First-principles data

| crystal | space group | theory | result |
|---|---|---|---|
| Ag2 Ga3 Mg2 Na1 S8 | Pc, #7 | hybrid DFT (HSE06) | calculated band gap 2.94 eV |
| Ac4 Al1 La1 Mg2 N10 Si2 | P2$_{1}$/m, #11 | r²SCAN+rVV10 | volume 14.5 Å³ per atom |